Simulation summary

Ba2AuAs (Fm-3m) was studied in r2SCAN+rVV10, where its mass density equals 7.31 g/cm^3 and its cohesion energy equals 3.97 eV per atom.

Within r2SCAN+rVV10, Ba3CeTe7 (Imm2) is found to have a mass density of 5.77 g/cm^3, a ΔE vs. competing phases of 60 meV per atom and a cohesion energy of 4.12 eV per atom.

Within GGA-PBE, YIr2P2 (I4/mmm) is found to have a mass density of 11.22 g/cm^3, a cohesion energy of 6.02 eV per atom and a density of states at the Fermi energy of 0.44 per eV per atom.

Within r2SCAN+D4, NbSe2Br2 (P-1) is found to have a mass density of 5.14 g/cm^3 and a ΔE vs. competing phases of -15 meV per atom.

Within r2SCAN+rVV10, CsRb2P (P63/mmc) is found to have a mass density of 3.34 g/cm^3, a ΔE vs. competing phases of 31 meV per atom and a cohesion energy of 1.78 eV per atom.

Within r²SCAN, CsRbPa2Se6 (P4/mmm) is found to have a mass density of 5.74 g/cm^3, a ΔE vs. competing phases of 0 meV per atom and a cohesion energy of 4.57 eV per atom.

NiAs-type manganese selenide (P63/mmc) was studied in r2SCAN+rVV10, where its mass density equals 5.72 g/cm^3, its ΔE vs. competing phases equals -199 meV per atom and its cohesion energy equals 4.01 eV per atom. As measured, MnSe (Fm-3m) has a density of 5.55 g/cm³ (288 K) and a cohesive energy of 680 kJ/mol (heats of formation).

Within GGA-PBE, SrSeO4 (strontium selenate) (I41/a) is found to have a mass density of 4.40 g/cm^3, a ΔE vs. competing phases of 19 meV per atom and a cohesion energy of 4.45 eV per atom. In the lab, SrSeO4 (orthorhombic) shows a density of 4.25 g/cm³ (298 K).

LuCoNi2B2 (Cmmm) was studied in r²SCAN, where its mass density equals 9.75 g/cm^3, its ΔE vs. competing phases equals 13 meV per atom, its cohesion energy equals 5.62 eV per atom and its density of states at the Fermi energy equals 0.32 per eV per atom.

Within r²SCAN, PbFeO3 (R3) is found to have a mass density of 8.43 g/cm^3, a ΔE vs. competing phases of 81 meV per atom and a cohesion energy of 4.52 eV per atom.

Within r²SCAN, La3SiBi2 (C2/m) is found to have a mass density of 7.10 g/cm^3, a ΔE vs. competing phases of 65 meV per atom, a cohesion energy of 4.58 eV per atom and a density of states at the Fermi energy of 0.19 per eV per atom.

Within r²SCAN, RbNaIrO4 (P2/c) is found to have a mass density of 5.32 g/cm^3, a ΔE vs. competing phases of 24 meV per atom and a cohesion energy of 4.17 eV per atom.

3R-silver ferrite was studied in r2SCAN+U, where its mass density equals 6.51 g/cm^3 and its ΔE vs. competing phases equals -30 meV per atom. In experiments on AgFeO2 (R-3m), the density is 6.39 g/cm³ (delafossite, single crystal, Berman balance in toluene).

Within r²SCAN, AlSb2O6 (P42/mnm) is found to have a mass density of 5.99 g/cm^3, a ΔE vs. competing phases of 149 meV per atom, a cohesion energy of 4.75 eV per atom and a density of states at the Fermi energy of 0.21 per eV per atom.

Tl2Se (thallium(I) selenide) (P-3m1) was studied in rev-vdW-DF2, where its mass density equals 8.26 g/cm^3 and its ΔE vs. competing phases equals 8 meV per atom. Experiment gives Tl2Se (tetragonal, P4/n) a density of 9.05 g/cm³.

Na3Y(CO3)3 (Ama2) was studied in HSE, where its mass density equals 2.94 g/cm^3 and its ΔE vs. competing phases equals -9 meV per atom.

Within r2SCAN+U, Ac2ZnNiO5 (Ima2) is found to have a mass density of 8.45 g/cm^3 and a ΔE vs. competing phases of 12 meV per atom.

Within GGA-PBE, SrNi2B2C (I4/mmm) is found to have a mass density of 5.63 g/cm^3, a ΔE vs. competing phases of 64 meV per atom, a cohesion energy of 5.49 eV per atom and a density of states at the Fermi energy of 0.34 per eV per atom.

Within r2SCAN+rVV10, LuYO2I2 (P4mm) is found to have a mass density of 6.60 g/cm^3, a ΔE vs. competing phases of 3 meV per atom and a cohesion energy of 5.92 eV per atom.

PrFe2Si2 (I4/mmm) (no spin) was studied in r²SCAN, where its mass density equals 6.47 g/cm^3 and its density of states at the Fermi energy equals 0.597 per eV per atom.

BaCa2 (Fd-3m) was studied in r²SCAN, where its mass density equals 2.26 g/cm^3 and its cohesion energy equals 2.04 eV per atom.

Within r2SCAN+U, Co2(PO4)(OH) (cobalt hydroxyphosphate) (Cc) is found to have a mass density of 4.03 g/cm^3 and a ΔE vs. competing phases of 59 meV per atom.

Within r2SCAN+U, Li3Cr2O5 (C2/m) is found to have a mass density of 4.03 g/cm^3 and a ΔE vs. competing phases of 30 meV per atom.

Within GGA-PBE, LuNi3Ge2 (P6/mmm) is found to have a mass density of 9.29 g/cm^3, a cohesion energy of 4.82 eV per atom and a density of states at the Fermi energy of 0.68 per eV per atom.

Within GGA-PBE, PrTmF6 (Fm-3m) is found to have a mass density of 3.92 g/cm^3 and a ΔE vs. competing phases of 44 meV per atom.

CaCoV2O5 (C2221) was studied in r2SCAN+U, where its mass density equals 4.91 g/cm^3 and its ΔE vs. competing phases equals 70 meV per atom.

Within r²SCAN, LiBeF3 (lithium trifluoroberyllate) (R-3c) is found to have a mass density of 2.61 g/cm^3, a ΔE vs. competing phases of 84 meV per atom and a cohesion energy of 4.90 eV per atom.

BaNi5Sb3 (Cmcm) was studied in r²SCAN, where its mass density equals 8.02 g/cm^3, its ΔE vs. competing phases equals 12 meV per atom, its cohesion energy equals 4.04 eV per atom and its density of states at the Fermi energy equals 0.55 per eV per atom.

Within r²SCAN, NaScF4 (sodium scandium tetrafluoride) (I41/a) is found to have a mass density of 3.38 g/cm^3 and a cohesion energy of 5.25 eV per atom.

Ti2MoB4 (Imm2) was studied in r²SCAN, where its mass density equals 5.86 g/cm^3, its ΔE vs. competing phases equals 12 meV per atom, its cohesion energy equals 6.64 eV per atom and its density of states at the Fermi energy equals 0.10 per eV per atom.

Within r²SCAN, NaEuMo2O8 (sodium europium molybdate) (P-3m1) is found to have a mass density of 4.00 g/cm^3, a ΔE vs. competing phases of 85 meV per atom and a cohesion energy of 5.50 eV per atom.

VI2 (vanadium diiodide) (P-3m1) was studied in PBE+D3, where its mass density equals 5.60 g/cm^3. Experimentally, it has a density of 5 g/cm³ (273 K).